When CdSnTe2 in P4/mmm is calculated with MACE-MPA-0 (machine-learned potential), the V/N is 30.7 Å^3/atom.